First-principles data

Cs$_2$RbZn$_{12}$As$_9$ (cesium rubidium zinc arsenide) (space group Cmmm, orthorhombic) by PET-MAD-S 1.6 (machine-learned potential) => shear modulus (Hill average) 23.49 GPa, Young's modulus (Hill average) 58.34 GPa, Poisson's ratio (Hill average) 0.242, longitudinal speed of sound in a polycrystal 3.551 km/s, transverse speed of sound in a polycrystal 2.072 km/s, elastic Debye temperature 241.0 K
Ba$_2$GeTe$_3$ (space group P-3m1, trigonal), at the lattice parameters of Ba$_2$SnTe$_3$ by PET-OMat-S (machine-learned potential) => shear modulus (Hill average) 16.28 GPa, Young's modulus (Hill average) 40.17 GPa, elastic constant C11 44.26 GPa, elastic constant C12 11.33 GPa, elastic constant C13 18.01 GPa, elastic constant C33 43.73 GPa
Li2ThN2 (space group P-3m1) by r²SCAN => shear modulus (Hill average) 65.00 GPa, Young's modulus (Hill average) 165.1 GPa, elastic constant C11 241.8 GPa, elastic constant C12 79.67 GPa, elastic constant C13 63.74 GPa
PtTl2F6 (space group P-3m1) by PET-MAD-S 1.6 (machine-learned potential) => shear modulus (Hill average) 13.62 GPa, Young's modulus (Hill average) 35.68 GPa, elastic constant C11 58.61 GPa, elastic constant C12 26.51 GPa, elastic constant C13 19.12 GPa, elastic constant C33 41.52 GPa
Nb3W5 (space group Im-3m) by PET-OMat-S (machine-learned potential) => shear modulus (Hill average) 82.70 GPa, Young's modulus (Hill average) 223.1 GPa, elastic constant C11 384.1 GPa, elastic constant C12 176.3 GPa, elastic constant C44 70.96 GPa, Poisson's ratio (Hill average) 0.349
S$_2$SeSn$_2$Te (space group P2$_1$/m, monoclinic) by PET-OMat-S (machine-learned potential) (remark: doubtful: it relaxed to a cell whose proportions differ from the given one's by over 8%) => shear modulus (Hill average) 7.87 GPa, Young's modulus (Hill average) 19.38 GPa, Poisson's ratio (Hill average) 0.232, longitudinal speed of sound in a polycrystal 2.241 km/s, transverse speed of sound in a polycrystal 1.324 km/s, elastic Debye temperature 138.6 K
Mg2Hg3Te5 (space group I-4m2) by r²SCAN => shear modulus (Hill average) 13.70 GPa, Young's modulus (Hill average) 36.78 GPa, elastic constant C11 62.52 GPa, elastic constant C12 22.40 GPa, elastic constant C13 33.29 GPa
PrNiGe (space group P63/mmc) by PET-OMat-S (machine-learned potential) (remark: doubtful: it relaxed to a cell whose proportions differ from the given one's by over 8%) => shear modulus (Hill average) 27.33 GPa, Young's modulus (Hill average) 74.14 GPa, elastic constant C11 136.4 GPa, elastic constant C12 93.44 GPa, elastic constant C13 60.67 GPa, elastic constant C33 99.17 GPa